- low quartz (silica), Ga-C pair (GaSi–CSi), charge 0, spin 1/2, about C1 symmetry, nucleus: O with 1 Si at 1.66 Å, with the most spin: HSE a_iso(¹⁷O) -37.9 MHz, b(¹⁷O) in A∥ = a + 2b -135 MHz, oxygen-17 quadrupole coupling constant (QCC) -15.9 MHz, η_EFG 0.47, integrated spin magnetization in the atom's Voronoi volume 0.932 electrons, s contribution to the site's PAW-sphere spin magnetisation 0.012 electrons
- otherwise H-covered 4H-SiC(0001) with bilayer steps, reaction BH2* → BH* + H* (decomposition of an adsorbed fragment; the group's H moves to a surface C atom that is two bonds from its site) at two neighbouring atoms of a step's edge (C-BH2 and bare C), 2.62 nm² cell: transition-state theory on ωB97M-V//r2SCAN+rVV10 with a CCSD(T) cluster correction (remark: r2SCAN+rVV10 missed its lab check on barriers) log10 of k in 1/s for the activated step at a temperature of 1100 °C 9.0, log10 of k in 1/s for the activated step at a temperature of 1350 °C 9.6, log10 of k in 1/s for the activated step at a temperature of 1600 °C 10.0
- three-Ga-backed N dangling-bond trap near the Al2SiO5-on-GaN(0001) interface, 1.2 Å into the GaN from interface 2, the N face, (000-1), of GaN against Al2SiO5: HSE (remark: one site in one model; this method failed its lab check on Si and SiC) E(0/-1) − EV, with EV of GaN 1.37 eV, E_CBM(GaN) − ε(0/-1) 1.84 eV, ε(0/-1) − E_VBM, a-Al2SiO5 2.32 eV, trap level (0/-1) below EC of a-Al2SiO5 3.39 eV
- OH-terminated amorphous HfO2 (6.7 OH nm⁻²), reaction [C6H6N]* + HfCl4 → Cl* + [C6H6N]HfCl3 at a full inhibitor layer of aniline (bound by aniline + OH* → C6H6N* + H2O; 4.2 per nm²), 1.19 nm² cell, gas at 10 Pa: transition-state theory on HSE06-D3(BJ)//r2SCAN+rVV10 (remark: not checked against measurements; from a constrained structure, not a true saddle; one patch of a glass that a learned potential made; with estimated vibrations) log10 of net reaction events per site per second at 150 °C, disregarding competing reactions -8.4, log10 of net reaction events per site per second at 250 °C, disregarding competing reactions -7.2, log10 of net reaction events per site per second at 350 °C, disregarding competing reactions -6.3
- free-standing (010) slab of polar orthorhombic (Pca21) ZrO2 with 6 cation layers, polar axis c, with 1 × (O added as a peroxide) on each face per 27 Å² cell: r2SCAN+rVV10 (remark: not checked against measurements) bulk-normalized polar displacement at the slab center (component along the bulk polarization) 87 %, magnitude of the in-plane relative cation–anion displacement in the middle of the slab 0.258 Å, size of the out-of-plane polar shift between the cation and anion sublattices in the middle of the film 0.000 Å
- titanium nitride (space group Fm-3m, no. 225), close-packed ledge of type B (triangular microfacet) on the (111) surface, N-terminated,, unreconstructed, one layer high, from the vicinal (331) surface with terraces 6.0 Å wide, second lowest-energy edge termination in PBEsol at midway chemical potentials, whose least coordinated atom is N with 2 neighbours, with 0.33 more N atoms per period than the crystal and its terraces would have: GGA-PBEsol total coordination deficit per step period relative to the terraces (r_cut = 2.53 Å) 2, translational period parallel to the ledge 2.98 Å, height of the surface step 2.43 Å
- free pair of neutral chlorine and iodine atoms, lowest electronic state found, positive if the I end is positive: scalar-relativistic r2SCAN electric dipole moment μ(r = 2 Å) 0.23 D, electric dipole moment μ(r = 2.2 Å) 0.77 D
- α-quartz germanium dioxide, migration of the F_O–Vac_O pair, path: the lowest for long-range travel, charge +1: HSE (remark: a rival form or path lies close; not checked against measurements) lowest principal value of the elastic dipole difference, saddle point minus orientation-averaged ground state (positive = expansive) -8.7 eV, intermediate principal value of the saddle-point elastic dipole tensor relative to the orientation-averaged ground state (positive = expansive) -0.8 eV, largest principal value of the saddle-point elastic dipole tensor relative to the orientationally averaged ground-state dipole tensor (positive for lattice expansion) 1.0 eV
- the gas-phase dissociative electron attachment e⁻ + SH(OiPr) → S(OiPr) + H⁻: PBE0-D3(BJ)//ωB97X-D3(BJ) (remark: not checked against measurements) thermodynamic energy threshold E_thr at 0 K 2.52 eV
- the reaction CO2* → CO* + O* on Ru(0001) precovered with 9.8 CO per nm², 1.02 nm² cell: optB88-vdW//rev-vdW-DF2 (remark: the same calculation in rev-vdW-DF2 missed its lab check on clean surfaces' barriers; the barrier may be too high, as the path starts above the reactants' lowest state; it binds differently on the clean surface) change in apparent activation energy relative to the clean surface, both measured from the gas phase 0.46 eV
- transition state for Al(CH3)3 + Si(OH)(OSiH3)3 → Al(CH3)2(OH) + Si(CH3)(OSiH3)3 in the gas phase, singlet path; second reactant: a molecular model of a lone silanol; surface modeled: silica: ωB97X-D3(BJ) length of the forming Si–C bond 1.95 Å, Mayer bond order between the bond-forming Si and C atoms 0.99
- molybdenum disilicide (space group I4/mmm, no. 139), C11b structure, under a constant hydrostatic tension of 2 GPa, in tension along [100], other stresses relaxed, stress and strain counted from the hydrostatic state: GGA-PBEsol (remark: not checked against measurements; in r2SCAN an instability sets in before the peak) ideal tensile strength (first maximum of the true stress) 35.7 GPa, ε_eng at peak tensile stress 15 %
- IGZO (space group P2/m, no. 10), vacancy-W pair (VGa–WIn), Ga and Zn ordered in rows, charge +1, spin 1/2, on the In site with 6 O at a mean 2.19 Å, about C1 symmetry, nucleus: Ga with 5 O at 1.81 to 2.15 Å, 2.15 Å from the atom with the most spin: DD-PBE0 on HSE06 geometries (remark: not fully relaxed) nuclear quadrupole coupling constant (NQCC) of gallium-69 -19.7 MHz, integrated spin magnetization in the atom's Voronoi volume -0.006 electrons
- bare InP(110), Hf atom (in Cl3Hf; bonded to 3 Cl, and to P of the surface) of the adsorbed product of the step HfCl4 → HfCl3* + Cl*, coverage 0.68 per nm²: r2SCAN ΔSCF on r2SCAN+rVV10 geometries (remark: not checked against measurements; the product may have lower forms; less sure, as electrons probably drifted into a level that the hole pulls down; less sure for a transition metal in a compound) Hf 4f7/2 binding energy shift relative to Hf bonded to 4 Cl in gas-phase HfCl4 -2.14 eV, final-state effect on the Hf 4f7/2 core-electron binding energy shift from Hf bonded to 4 Cl in gaseous HfCl4 -2.25 eV
- amorphous In-Ga-Zn oxide (In:Ga:Zn = 2:2:1), O atom (bonded to 1 In and 2 Ga; 2.98 Å from the defect) at interstitial H (charge -1; as a hydroxyl; nearest metals Zn at 2.3 Å, Ga at 2.4 Å, Ga at 2.4 Å, In at 2.8 Å and In at 2.9 Å): HSE06 on r2SCAN geometries (remark: such values missed their lab check; a learned potential made the glass; it may ionize in a larger cell; metals trap two of the electrons, and in HSE06 such forms are almost never as stable as charge +1) ¹⁷O NMR quadrupolar coupling parameter C_Q 5.67 MHz
- HCN* → CH* + N* on Si-terminated HfSi(210) (b < c < a): r2SCAN+rVV10//rev-vdW-DF2 (remark: the same calculation in rev-vdW-DF2 missed its lab check) barrier height from the adsorbed reactant to the transition state 0.84 eV, transition-state energy relative to the gas-phase reactant -1.10 eV